formula & symmetry & method & average volume per atom [Å³ per atom] \\
\hline
Bi5Mn7O18 & P-1 & r2SCAN & 12.8 \\